[r²SCAN] Na₄ScSbO₆ (space group C2, no. 5): E_hull = 0.0 meV per atom, cohesion energy = 4.60 eV atom⁻¹, ρ_calc = 4.14 g/cm^3, heat of formation with spin-orbit effects included = -2.270 eV atom⁻¹